Crystal, Symmetry, Theory, Average Al-site bond length (4 nearest neighbors) [Å]
In₂AlAg₃Te₆, "C2, no. 5", r2SCAN meta-GGA, 2.650
ordered LiAlSe₁.₅Te₀.₅, "C2, no. 5", r2SCAN meta-GGA, 2.454